PW91 predicts that Co2 Ni4 Pd1 Pt1 (space group P2/m, No. 10) (periodic 1/1 multilayer) has a net moment of 0.8 μB per atom.
r²SCAN predicts that a two-dimensional (2D) nanosheet of S2 V1 has a net moment of 0.3 μB per atom.